{"formula": "Si3N4", "sg": "P63/m", "case": "β-Si3N4-type lattice, compressed along [2-1-10], other strains unconstrained", "xc": "r2SCAN", "remark": "the structure may change to another form before the highest stress; past the peak, where the crystal may have given way", "transverse strain (along [0001], at 26% compressive strain) [%]": 20.0}